Computed values

r²SCAN run on tetragonal Zr2Ag (I4/mmm) finished: √⟨u²⟩ per Cartesian component for Zr at 0 K = 0.038 Å, √⟨u²⟩ per Cartesian component for Ag at 0 K = 0.045 Å
r²SCAN run on tetragonal Sc2IrO6 (P4_2/mnm) finished: √⟨u²⟩ per Cartesian component for Sc at 0 K = 0.042 Å, √⟨u²⟩ per Cartesian component for Ir at 0 K = 0.025 Å, √⟨u²⟩ per Cartesian component for O at 0 K = 0.055 Å
r²SCAN run on tetragonal Mn5SiB2 (I4/mcm) finished: √⟨u²⟩ per Cartesian component for Mn at 0 K = 0.037 Å, √⟨u²⟩ per Cartesian component for Si at 0 K = 0.043 Å, √⟨u²⟩ per Cartesian component for B at 0 K = 0.056 Å
r²SCAN run on orthorhombic SrMg2WN4 (Pmn2_1) finished: √⟨u²⟩ per Cartesian component for Sr at 0 K = 0.041 Å, √⟨u²⟩ per Cartesian component for Mg at 0 K = 0.051 Å, √⟨u²⟩ per Cartesian component for W at 0 K = 0.027 Å, √⟨u²⟩ per Cartesian component for N at 0 K = 0.055 Å
r2SCAN+rVV10 run on orthorhombic Rb2AgBr3 (Pnma) finished: √⟨u²⟩ per Cartesian component for Rb at 0 K = 0.056 Å, √⟨u²⟩ per Cartesian component for Ag at 0 K = 0.056 Å, √⟨u²⟩ per Cartesian component for Br at 0 K = 0.056 Å
r2SCAN+rVV10 run on leiteite (ZnAs2O4) finished: √⟨u²⟩ per Cartesian component for Zn at 0 K = 0.046 Å, √⟨u²⟩ per Cartesian component for As at 0 K = 0.041 Å, √⟨u²⟩ per Cartesian component for O at 0 K = 0.062 Å
r²SCAN run on RuAsTe (P21/c) finished: √⟨u²⟩ per Cartesian component for Ru at 0 K = 0.030 Å, √⟨u²⟩ per Cartesian component for As at 0 K = 0.035 Å, √⟨u²⟩ per Cartesian component for Te at 0 K = 0.031 Å
r2SCAN+U run on monoclinic Fe3(PO4)2(OH)2 (P2_1/c) finished: √⟨u²⟩ per Cartesian component for Fe at 0 K = 0.041 Å, √⟨u²⟩ per Cartesian component for H at 0 K = 0.130 Å, √⟨u²⟩ per Cartesian component for P at 0 K = 0.039 Å, √⟨u²⟩ per Cartesian component for O at 0 K = 0.059 Å
r²SCAN run on cubic Pt3O4 (Pm-3n) finished: √⟨u²⟩ per Cartesian component for Pt at 0 K = 0.026 Å, √⟨u²⟩ per Cartesian component for O at 0 K = 0.056 Å
r2SCAN+rVV10 run on cubic ordered Hg0.25Cd0.75S (P-43m) finished: √⟨u²⟩ per Cartesian component for Hg at 0 K = 0.047 Å, √⟨u²⟩ per Cartesian component for Cd at 0 K = 0.048 Å, √⟨u²⟩ per Cartesian component for S at 0 K = 0.054 Å
r²SCAN run on K2Sm2IrO7 (R-3c) finished: √⟨u²⟩ per Cartesian component for K at 0 K = 0.057 Å, √⟨u²⟩ per Cartesian component for Sm at 0 K = 0.033 Å, √⟨u²⟩ per Cartesian component for Ir at 0 K = 0.027 Å, √⟨u²⟩ per Cartesian component for O at 0 K = 0.060 Å
r2SCAN+rVV10 run on orthorhombic Ca2SiSe4 (Pnma) finished: √⟨u²⟩ per Cartesian component for Ca at 0 K = 0.056 Å, √⟨u²⟩ per Cartesian component for Si at 0 K = 0.049 Å, √⟨u²⟩ per Cartesian component for Se at 0 K = 0.047 Å
r²SCAN run on corundum-type Mg4Ta2O9 finished: √⟨u²⟩ per Cartesian component for Mg at 0 K = 0.050 Å, √⟨u²⟩ per Cartesian component for Ta at 0 K = 0.027 Å, √⟨u²⟩ per Cartesian component for O at 0 K = 0.052 Å
r²SCAN run on orthorhombic CaMg2ZnF8 (Cmmm) finished: √⟨u²⟩ per Cartesian component for Ca at 0 K = 0.048 Å, √⟨u²⟩ per Cartesian component for Mg at 0 K = 0.052 Å, √⟨u²⟩ per Cartesian component for Zn at 0 K = 0.042 Å, √⟨u²⟩ per Cartesian component for F at 0 K = 0.064 Å
r²SCAN run on BaTb2ZnO5 (Pnma) finished: √⟨u²⟩ per Cartesian component for Ba at 0 K = 0.038 Å, √⟨u²⟩ per Cartesian component for Tb at 0 K = 0.029 Å, √⟨u²⟩ per Cartesian component for Zn at 0 K = 0.039 Å, √⟨u²⟩ per Cartesian component for O at 0 K = 0.058 Å
r2SCAN+rVV10 run on rhombohedral ordered MgTe0.5Se0.5 (R3m) finished: √⟨u²⟩ per Cartesian component for Mg at 0 K = 0.062 Å, √⟨u²⟩ per Cartesian component for Te at 0 K = 0.044 Å, √⟨u²⟩ per Cartesian component for Se at 0 K = 0.047 Å
r²SCAN run on rhombohedral Sr2Hf7O16 (R-3) finished: √⟨u²⟩ per Cartesian component for Sr at 0 K = 0.037 Å, √⟨u²⟩ per Cartesian component for Hf at 0 K = 0.027 Å, √⟨u²⟩ per Cartesian component for O at 0 K = 0.053 Å
r2SCAN+U run on Ba5Y8Mn4O21 (I4/m) finished: √⟨u²⟩ per Cartesian component for Ba at 0 K = 0.038 Å, √⟨u²⟩ per Cartesian component for Y at 0 K = 0.034 Å, √⟨u²⟩ per Cartesian component for Mn at 0 K = 0.041 Å, √⟨u²⟩ per Cartesian component for O at 0 K = 0.060 Å
r²SCAN run on Sr2LaBiO6 (P21/c) finished: √⟨u²⟩ per Cartesian component for Sr at 0 K = 0.043 Å, √⟨u²⟩ per Cartesian component for La at 0 K = 0.033 Å, √⟨u²⟩ per Cartesian component for Bi at 0 K = 0.027 Å, √⟨u²⟩ per Cartesian component for O at 0 K = 0.063 Å
r²SCAN run on orthorhombic RuTe2 finished: √⟨u²⟩ per Cartesian component for Ru at 0 K = 0.031 Å, √⟨u²⟩ per Cartesian component for Te at 0 K = 0.031 Å
r²SCAN run on rock-salt MnN (Fm-3m) finished: √⟨u²⟩ per Cartesian component for Mn at 0 K = 0.039 Å, √⟨u²⟩ per Cartesian component for N at 0 K = 0.056 Å
r2SCAN+rVV10 run on orthorhombic ordered Cs0.75Rb0.25Cl (Cmmm) finished: √⟨u²⟩ per Cartesian component for Cs at 0 K = 0.053 Å, √⟨u²⟩ per Cartesian component for Rb at 0 K = 0.058 Å, √⟨u²⟩ per Cartesian component for Cl at 0 K = 0.071 Å
r²SCAN run on orthorhombic CaTe2O5 (Pbcn) finished: √⟨u²⟩ per Cartesian component for Ca at 0 K = 0.048 Å, √⟨u²⟩ per Cartesian component for Te at 0 K = 0.039 Å, √⟨u²⟩ per Cartesian component for O at 0 K = 0.068 Å
r2SCAN+U run on tetragonal Sr2MnSbO6 (I4/m) finished: √⟨u²⟩ per Cartesian component for Sr at 0 K = 0.040 Å, √⟨u²⟩ per Cartesian component for Mn at 0 K = 0.037 Å, √⟨u²⟩ per Cartesian component for Sb at 0 K = 0.028 Å, √⟨u²⟩ per Cartesian component for O at 0 K = 0.059 Å
r²SCAN run on orthorhombic Cu2SiSeS2 (Imm2) finished: √⟨u²⟩ per Cartesian component for Cu at 0 K = 0.053 Å, √⟨u²⟩ per Cartesian component for Si at 0 K = 0.049 Å, √⟨u²⟩ per Cartesian component for Se at 0 K = 0.041 Å, √⟨u²⟩ per Cartesian component for S at 0 K = 0.049 Å
r²SCAN run on orthorhombic Sr3VN3 (Cmcm) finished: √⟨u²⟩ per Cartesian component for Sr at 0 K = 0.042 Å, √⟨u²⟩ per Cartesian component for V at 0 K = 0.039 Å, √⟨u²⟩ per Cartesian component for N at 0 K = 0.063 Å
r²SCAN run on chalcopyrite CuGaS2 finished: √⟨u²⟩ per Cartesian component for Cu at 0 K = 0.052 Å, √⟨u²⟩ per Cartesian component for Ga at 0 K = 0.042 Å, √⟨u²⟩ per Cartesian component for S at 0 K = 0.048 Å
r²SCAN run on orthorhombic CdBeS2 (Pna2_1) finished: √⟨u²⟩ per Cartesian component for Cd at 0 K = 0.043 Å, √⟨u²⟩ per Cartesian component for Be at 0 K = 0.069 Å, √⟨u²⟩ per Cartesian component for S at 0 K = 0.049 Å
r²SCAN run on tetragonal Zr2Ni2AlBi (I-42d) finished: √⟨u²⟩ per Cartesian component for Zr at 0 K = 0.035 Å, √⟨u²⟩ per Cartesian component for Ni at 0 K = 0.040 Å, √⟨u²⟩ per Cartesian component for Al at 0 K = 0.049 Å, √⟨u²⟩ per Cartesian component for Bi at 0 K = 0.029 Å
r2SCAN+rVV10 run on monoclinic Rb6AlSb3 (P2_1/m) finished: √⟨u²⟩ per Cartesian component for Rb at 0 K = 0.059 Å, √⟨u²⟩ per Cartesian component for Al at 0 K = 0.058 Å, √⟨u²⟩ per Cartesian component for Sb at 0 K = 0.048 Å
r²SCAN run on monoclinic CuP2O6 (C2/c) finished: √⟨u²⟩ per Cartesian component for Cu at 0 K = 0.043 Å, √⟨u²⟩ per Cartesian component for P at 0 K = 0.041 Å, √⟨u²⟩ per Cartesian component for O at 0 K = 0.062 Å
r²SCAN run on NdSeF (P4/nmm) finished: √⟨u²⟩ per Cartesian component for Nd at 0 K = 0.033 Å, √⟨u²⟩ per Cartesian component for Se at 0 K = 0.040 Å, √⟨u²⟩ per Cartesian component for F at 0 K = 0.062 Å